Computed values

Calculations on a Ga atom (bonded to 4 O; to 6 O without the defect; 2.35 Å from the defect) at an O vacancy holding one H (charge +1; as H on metal; the missing O was bonded to 3 In and 1 Ga; nearest metals In at 1.9 Å, In at 2.1 Å, Ga at 2.4 Å, In at 2.4 Å and Ga at 3.3 Å) in InGaZnO4 in the amorphous phase with HSE06 on r²SCAN geometries (remark: such values missed their lab check; a learned potential made the glass; includes a lasting rearrangement of the glass) yield a nuclear quadrupole coupling constant C_Q of ⁷¹Ga of -16.7 MHz.

Calculations on a Ga atom (with a share of the trapped electrons; neighbours O at 1.86, 1.89 and 1.94 Å; nearest metal Ga at 2.41 Å; 3.6 Å from the defect) at an O vacancy holding one H (charge -1; as H on metal; the missing O was bonded to 4 Ga; nearest metals Ga at 1.9 Å, Ga at 2.1 Å, Ga at 2.2 Å, Ga at 2.3 Å and Ga at 3.2 Å) in Ga2O3 in the amorphous phase with DFT (r2SCAN) (remark: such values missed their lab check; a learned potential made the glass; metals trap two of the electrons, and in HSE06 such forms are almost never as stable as charge +1) yield a nuclear quadrupole coupling constant C_Q of ⁷¹Ga of 20.8 MHz and a quadrupolar asymmetry parameter η_Q of 0.48.

Calculations on a Ga atom (bonded to 5 O at 1.83 to 2.00 Å) in a-In–Ga–Zn–O with cation ratio In:Ga:Zn = 1:3:2 (melt-quench model no. 3, without defects) with DFT (r2SCAN) (remark: such values missed their lab check; a learned potential made the glass) yield a nuclear quadrupole coupling constant C_Q of ⁷¹Ga of -11.4 MHz and a quadrupolar asymmetry parameter η_Q of 0.42.

With DFT (r2SCAN), we obtain for a Ga atom (bonded to 4 O; 3.38 Å from the defect) at interstitial H (charge +1; as a hydroxyl; nearest metals Zn at 2.4 Å, Zn at 2.5 Å, Zn at 2.7 Å, Ga at 3.1 Å and Ga at 3.1 Å) in amorphous In-Ga-Zn oxide (In:Ga:Zn = 1:2:1) (remark: such values missed their lab check; a learned potential made the glass) a nuclear quadrupole coupling constant C_Q of ⁷¹Ga of 18.4 MHz and a quadrupolar asymmetry parameter η_Q of 0.50.

Calculations on a Ga atom (bonded to 4 O; to 5 O without the defect; 3.22 Å from the defect) at an O vacancy holding one H (charge -1; as H on metal; the missing O was bonded to 2 In and 1 Ga; nearest metals In at 1.8 Å, In at 2.2 Å, Ga at 2.9 Å, Ga at 3.2 Å and Ga at 3.2 Å) in amorphous indium gallium oxide with an atomic In:Ga ratio of 2:1 with LAK on r²SCAN geometries (remark: such values missed their lab check; a learned potential made the glass; it may ionize in a larger cell; metals trap two of the electrons, and in HSE06 such forms are almost never as stable as charge +1; the sign means little, as η is near 1) yield a nuclear quadrupole coupling constant C_Q of ⁷¹Ga of -17.8 MHz.